crystal; symmetry; method; imaginary part of the interband dielectric function at 3 eV; imaginary part of the interband dielectric function at 5 eV
CaCoNiAs2; I-4m2, tetragonal; r2SCAN; 7.2; 7.7
LaPdAu2; Pmmn, orthorhombic; r2SCAN; 11; 8.6